{"formula": "monoclinic hafnium dioxide", "case": "Au dopant on a Hf site, net spin moment: 0 μB for charge +1, 1 μB for charge 0, metastable defect configuration for charge 0", "xc": "HISS", "remark": "one charge is never the lowest (negative U); such values missed their lab check", "emission width at 0 K (electron capture at charge +1) [eV]": 0.66}
{"formula": "MgO (magnesia)", "sg": "Fm-3m, No. 225", "case": "P dopant on an O site, net magnetization 1 μB (q = 0), 0 μB (q = -1)", "xc": "DD-r²SCAN", "remark": "such values missed their lab check", "emission width at 0 K (electron capture at charge 0) [eV]": 0.67}
{"formula": "diamond cubic elemental silicon", "sg": "Fd-3m, No. 227", "case": "W substitutional, net magnetization 2 μB (q = 0), 1 μB (q = -1)", "xc": "DFT-r2SCAN", "remark": "one charge would lose its carrier to a band; such values missed their lab check", "emission width at 0 K (hole capture at charge -1) [eV]": 0.09}
{"formula": "α-Al2O3", "sg": "R-3c", "case": "interstitial C, net spin 1 μB at charge +3 and 0 μB at charge +2", "xc": "DD-r²SCAN", "remark": "the same atoms are lower as another defect; such values missed their lab check", "emission width at 0 K (electron capture at charge +3) [eV]": 0.73}
{"formula": "beta-trisilicon tetranitride", "case": "Ga dopant on a Si site, net magnetization 1 μB (q = 0), 0 μB (q = -1)", "xc": "HISS", "remark": "such values missed their lab check", "emission width at 0 K (electron capture at charge 0) [eV]": 0.66}
{"formula": "alpha-quartz silicon dioxide", "sg": "P3_221, No. 154", "case": "Hg dopant on a Si site, net spin moment: 1 μB for charge -1, 0 μB for charge -2, metastable defect configuration for charge -2", "xc": "HISS", "remark": "such values missed their lab check", "emission width at 0 K (electron capture at charge -1) [eV]": 0.57, "emission width at 0 K (hole capture at charge -2) [eV]": 0.55}
{"formula": "4H-SiC", "sg": "P63mc", "case": "Ti on Si's site, on the quasi-cubic site of Si, net spin 0 μB at charge 0 and 1 μB at charge -1", "xc": "DFT-HSE06", "remark": "such values missed their lab check", "emission width at 0 K (hole capture at charge -1) [eV]": 0.41}
{"formula": "rutile titania", "case": "Ag dopant on a Ti site, net spin moment: 0 μB for charge -1, 1 μB for charge -2, metastable defect configuration for charge -2", "xc": "DFT-r2SCAN", "remark": "the spin is unsure; a lower electronic state was found; depends on the cell's size; such values missed their lab check", "emission width at 0 K (electron capture at charge -1) [eV]": 0.52}
{"formula": "InGaZnO4 (indium gallium zinc oxide)", "sg": "P2/m, No. 10", "case": "Os dopant on a Ga site, cation-ordered structure, total magnetic moment 2 μB for q = +3 and 1 μB for q = +2", "xc": "DD-r²SCAN", "remark": "such values missed their lab check", "emission width at 0 K (hole capture at charge +2) [eV]": 0.47}
{"formula": "monoclinic zirconium oxide", "sg": "P2_1/c, No. 14", "case": "O vacancy, O site with 3 Zr ligands, mean bond length 2.09 Å, net spin moment 1 μB when the charge is +1 and 0 μB when it is 0, metastable geometry at charge 0", "xc": "HISS", "remark": "the host also self-traps holes; such values missed their lab check", "emission width at 0 K (hole capture at charge 0) [eV]": 0.52}
{"formula": "zinc-blende InP", "sg": "F-43m", "case": "interstitial H, net spin 1 μB at charge 0 and 0 μB at charge -1, in a metastable form at charge 0", "xc": "DD-r²SCAN", "remark": "one charge is never the lowest (negative U); such values missed their lab check", "emission width at 0 K (electron capture at charge 0) [eV]": 0.17}
{"formula": "alpha-gallium(III) nitride", "case": "W interstitial, net spin moment: 1 μB for charge +3, 2 μB for charge +2, metastable defect configuration for charge +3", "xc": "DFT-r2SCAN", "remark": "such values missed their lab check", "emission width at 0 K (electron capture at charge +3) [eV]": 0.40}
{"formula": "beta-gallia", "case": "Cr dopant on a Ga site, Ga site with 4 O ligands, mean bond length 1.84 Å, net spin moment 1 μB when the charge is +2 and 2 μB when it is +1, metastable geometry at charge +1", "xc": "DFT-r2SCAN", "remark": "such values missed their lab check", "emission width at 0 K (electron capture at charge +2) [eV]": 0.58}
{"formula": "bixbyite indium sesquioxide", "sg": "Ia-3, No. 206", "case": "Cr dopant on an In site, In site with 6 O ligands, mean bond length 2.18 Å, net spin moment 2 μB when the charge is +1 and 3 μB when it is 0, metastable geometry at charge +1", "xc": "HISS", "remark": "such values missed their lab check", "emission width at 0 K (electron capture at charge +1) [eV]": 0.59}
{"formula": "C", "sg": "Fd-3m", "case": "Mo on C's site, net spin 1 μB at charge +1 and 2 μB at charge 0", "xc": "DFT-r2SCAN", "remark": "such values missed their lab check", "emission width at 0 K (electron capture at charge +1) [eV]": 0.26, "emission width at 0 K (hole capture at charge 0) [eV]": 0.14}